DFT results

Task: estimate the r²SCAN result for triclinic Mn₂FePtNi₆Pd₂ (P1).
Answer: formation energy per atom -0.2 eV per atom

Task: estimate the PBEsol result for tetragonal Nb₆ON₅ (I4/mmm).
Answer: formation energy per atom -1.0 eV per atom

Task: estimate the r2SCAN+rVV10+SOC result for monoclinic In₂SnBr₂I₂ (C2/m) (remark: doubtful: it includes the strain energy of another functional's geometry).
Answer: formation energy per atom -0.8 eV per atom

Q: What does MACE-MPA-0 (machine-learned potential) give for monoclinic Bi₈O₈TeS₃ (C2/m)?
A: The formation energy per atom is -1.1 eV per atom.

Task: estimate the r²SCAN result for monoclinic ordered Zn₀.₇₅Hg₀.₂₅Se₀.₅Te₀.₅ (Cm).
Answer: formation energy per atom -0.6 eV per atom

Q: What does HSE06 give for hexagonal Pd₂Sn (P-62m)?
A: The formation energy per atom is -0.7 eV per atom.

Q: What does r²SCAN give for Sn2HgO2Cl2 (C2/m)?
A: The formation energy per atom is -1.0 eV per atom.

Task: estimate the LDA result for orthorhombic potassium silver carbonate (Pcca) (remark: doubtful: it includes the strain energy of another functional's geometry).
Answer: formation energy per atom -1.5 eV per atom

Task: estimate the PBEsol result for LuNiAl2 (Cmcm).
Answer: formation energy per atom -0.7 eV per atom

Q: What does vdW-DF2 give for monoclinic Mg₄SnTe₂Se₃ (Cm) (remark: doubtful: it includes the strain energy of another functional's geometry)?
A: The formation energy per atom is -1.0 eV per atom.

Q: What does rVV10 give for trigonal RhMn₃Se₈ (P-3m1)?
A: The formation energy per atom is -0.4 eV per atom.

Q: What does OFR2 give for ScFeSi (P-62m) (remark: doubtful: it includes the strain energy of another functional's geometry)?
A: The formation energy per atom is -0.6 eV per atom.